Calculated properties

crystal	space group	system	theory	remark	E_form [eV]
SnMgN2	No. 160	neutral nitrogen vacancy (V_N) (next to 3 Mg and 1 Sn), vs. pure elements, 28 atoms/cell	SevenNet-l3i5 (machine-learned potential)	-	0.6
In3AlO6	R3	neutral Al vacancy, 40-atom cell, from the pure elements	DFT-LDA	doubtful: it includes the strain energy of another functional's geometry	13.0
ZrHfSe2Te2	No. 10	neutral zirconium on the hafnium site (Zr_Hf), vs. pure elements, 24 atoms/cell	PET-OMat-S (machine-learned potential)	doubtful: it includes the strain energy of another functional's geometry	-0.1
Si3Ge2Sn	No. 156	neutral hydrogen interstitial (H_i), vs. pure elements, 24 atoms/cell	DFT (PBEsol)	-	1.0
alpha-quartz SiO2	P3121	neutral O vacancy, 27-atom cell, Si-rich	DFT (PBE)	-	1.1
CuPt-ordered Ga2PAs	No. 160	neutral arsenic on the phosphorus site (As_P), vs. pure elements, 28 atoms/cell	DFT (PBEsol)	-	0.2
Sn2CuAuNi4	No. 166	neutral nickel vacancy (V_Ni) (next to 1 Au, 3 Cu, 6 Ni and 4 Sn), vs. pure elements, 32 atoms/cell	DFT (PBEsol)	-	0.1
W	Im-3m	neutral H interstitial, 32-atom cell, from the pure elements	DFT (PBEsol)	-	0.8
GeSiC	No. 156	neutral silicon on the carbon site (Si_C) (next to 1 Ge and 3 Si), vs. pure elements, 24 atoms/cell	PET-MAD-S 1.6 (machine-learned potential)	-	1.0
Al2Ru3Nb	No. 65	neutral niobium on the ruthenium site (Nb_Ru) (14-fold site), vs. pure elements, 24 atoms/cell	rev-vdW-DF2	doubtful: it includes the strain energy of another functional's geometry	1.7
ZrHfO4	No. 113	neutral hafnium on the zirconium site (Hf_Zr), vs. pure elements, 24 atoms/cell	DFT-LDA	doubtful: it includes the strain energy of another functional's geometry	-0.3
MoN	No. 194	neutral carbon interstitial (C_i), biaxially strained by -1% in the (0001) plane, supercell of 32 atoms, molybdenum-rich	DFT (PBE)	-	3.7
hexagonal GeO2	-	neutral oxygen vacancy (V_O), Ge-rich case, periodic cell with 27 atoms	DFT-LDA	-	0.6
GaAl3As3Bi	R3m	neutral Al vacancy (next to 1 As and 3 Bi), 32-atom cell, from the pure elements	optB88-vdW	doubtful: it includes the strain energy of another functional's geometry	0.5
CuLaSb2	No. 129	neutral lanthanum vacancy (V_La), vs. pure elements, 32 atoms/cell	PET-MAD-S 1.6 (machine-learned potential)	-	4.3
Al12WNbTa2	No. 47	neutral aluminum vacancy (V_Al) (site 2 of 6), vs. pure elements, 32 atoms/cell	DFT (PBE)	doubtful: it includes the strain energy of another functional's geometry	1.4
Hf2CO	No. 166	neutral oxygen vacancy (V_O), vs. pure elements, 28 atoms/cell	r2SCAN meta-GGA	doubtful	4.7
Zr3HfC4	No. 123	neutral carbon vacancy (V_C) (next to 6 Zr), vs. pure elements, 32 atoms/cell	PET-OMAD-S (machine-learned potential)	-	1.3
AgMgSb	No. 119	neutral magnesium vacancy (V_Mg), (001) biaxial strain ε = +1.2%, 24-atom cell, relative to the pure elements	TPSS	doubtful: it includes the strain energy of another functional's geometry	0.8
BiSb5S4Te5	No. 1	neutral antimony vacancy (V_Sb) (site 3 of 5), vs. pure elements, 30 atoms/cell	PBE+D3(BJ)	-	1.7
Zn2Mg3O5	No. 166	neutral magnesium vacancy (V_Mg) (site 1 of 2), vs. pure elements, 40 atoms/cell	DFT-LDA	doubtful: it includes the strain energy of another functional's geometry	8.0
TaSiC2	P63mc	neutral C interstitial, 32-atom cell, from the pure elements	DFT (PBE)	-	2.3
Al18Ta4WTi	No. 65	neutral tantalum vacancy (V_Ta) (site 2 of 2), vs. pure elements, 48 atoms/cell	DFT (PBEsol)	-	1.7
SbIn2As3	No. 187	neutral indium on the antimony site (In_Sb), vs. pure elements, 24 atoms/cell	WC	doubtful: it includes the strain energy of another functional's geometry	-0.4
AlScO3	No. 161	neutral oxygen vacancy (V_O), vs. pure elements, 70 atoms/cell	r²SCAN+D3(BJ)-ATM	doubtful: it includes the strain energy of another functional's geometry	7.2
fcc Ni	-	neutral hydrogen interstitial (H_i), vs. pure elements, 27 atoms/cell	DFT-LDA	-	-0.2
delta′-NbN	No. 194	neutral niobium vacancy (V_Nb), Nb-rich case, periodic cell with 36 atoms	DFT (PBEsol)	-	2.4
AlGaN2	No. 26	neutral hydrogen interstitial (H_i), vs. pure elements, 32 atoms/cell	DFT (PBE)	doubtful: it includes the strain energy of another functional's geometry	2.8
VTi2HfO8	No. 65	neutral oxygen vacancy (Vac_O) (next to 1 Hf, 1 Ti and 1 V), vs. pure elements, 24 atoms/cell	DFT (PBEsol)	-	4.8
TiP2S6	No. 43	neutral sulfur vacancy (V_S) (site 2 of 3), vs. pure elements, 36 atoms/cell	MACE-MPA-0+D3(BJ) (machine-learned potential)	-	1.6
Pb3SnSe4	No. 221	neutral lead vacancy (V_Pb), vs. pure elements, 32 atoms/cell	RPBE	-	2.4
chalcopyrite InLiTe2	-	neutral tellurium vacancy (V_Te), vs. pure elements, 32 atoms/cell	DFT-LDA	doubtful: it includes the strain energy of another functional's geometry	2.0